{"compound": "C₁₄H₁₂O₈S₄", "space_group": "P1̄", "system": "pressure: 3 GPa", "method": "r2SCAN+D4", "remark": "doubtful", "average electron effective mass [m₀]": 3.67}
{"compound": "Cs2 Li2 Se4 Zr1", "space_group": "C222", "method": "PBEsol", "V/N [Å³/atom]": 30.9}
{"compound": "Cd4 S3 Se3 Sn2", "space_group": "Cm", "system": "in the Pb₄Sn₂S₃Se₃ lattice", "method": "BLYP", "remark": "doubtful: the cells may differ in a second way, such as a distortion that only some of them made, so their differences needn't come from the stated change", "computed smallest valence-to-conduction band gap at the same k-point [eV]": 0.957}
{"compound": "B5 In3 N5 P3", "space_group": "P3m1", "method": "MACE-MPA-0 (machine-learned potential)", "remark": "doubtful: it includes the strain energy of another functional's geometry", "E_form [eV atom⁻¹]": 0.35}
{"compound": "CsKGe2P2", "space_group": "P3m1", "method": "PBEsol", "average electron effective mass [m₀]": 0.42}
{"compound": "WC-type tantalum(III) nitride", "system": "+2.25% shear deformation between [11̄00] and [112̄0]", "method": "PET-OMat-S (machine-learned potential)", "energy difference ΔE with respect to the unstrained lattice [meV/atom]": 3.809, "σ_shear [GPa]": 4.997}
{"compound": "CaLa2IrO6", "space_group": "R-3", "method": "GAM", "electronic DOS in a window of about ±0.2 eV centered on the Fermi energy [states/eV per atom]": 0.522, "degree of spin polarisation around EF [%]": -97.80, "maximum local spin moment [μB]": 0.628}
{"compound": "Ca3TaO6", "space_group": "C2/m", "system": "+4.5% biaxial strain in the (100) plane", "method": "PBEsol", "computed band gap [eV]": 0.00}
{"compound": "N5 O1 V6", "space_group": "I4/mmm", "system": "in the Nb₆ON₅ lattice", "method": "PBEsol", "electronic DOS in a window of about ±0.4 eV centered on the Fermi energy [states/eV per atom]": 0.894, "degree of spin polarisation around EF [%]": -3.74, "maximum local spin moment [μB]": 0.346}
{"compound": "Bi2 Cd1 Sn1", "space_group": "Fm3̄m", "method": "MS-PBEl", "electronic DOS in a window of about ±0.2 eV centered on the Fermi energy [states/eV per atom]": 0.561, "⟨vF⟩ [10⁵ m/s]": 8.914}
{"compound": "CuGaSeTe", "space_group": "R3m", "method": "r2SCAN", "E_form [eV atom⁻¹]": -0.35}
{"compound": "diarsenic triselenide", "system": "2D form, in-plane εxx = εyy = -1.2%", "method": "HSE06@PBE", "electron affinity χ [eV]": 4.05}